Simulation summary

| formula | space group | case | theory | remark | result |
|---|---|---|---|---|---|
| HfWO4 | Pc | - | SevenNet-0 (machine-learned potential) | without LO-TO splitting | maximum zone-center phonon frequency (no LO-TO splitting) 584 cm^-1 |
| K2AgSbBr6 | Fm-3m, no. 225 | pressure: 3 GPa | PBEsol | - | volume 31 Å^3/atom |
| titanium orthosilicate | I41md, no. 109 | - | MACE-MPA-0 (machine-learned potential) | - | C44 156.0 GPa; Poisson's ratio from the Hill-averaged bulk and shear moduli 0.258; polycrystalline longitudinal sound velocity 10.19 km/s; polycrystalline transverse sound velocity 5.818 km/s; ΘD (elastic) 915.0 K |
| SnPbSSe | P3m1, no. 156 | - | rev-vdW-DF2 | - | hole effective mass mh* harmonically averaged over directions 0.205 m_e |